| Compound | Case | Method | Remark | ¹¹⁵In quadrupole coupling C_Q (eQV_zz/h) [MHz] |
|---|---|---|---|---|
| amorphous InGaZnO4 (cooled at 270 K/ps) | In atom (bonded to 5 O at 2.06 to 2.24 Å), defect-free, quenched sample 8 | HSE06 on r2SCAN geometries | such values missed their lab check, which had only other elements; a learned potential made the glass; the sign means little, as η is near 1 | 100 |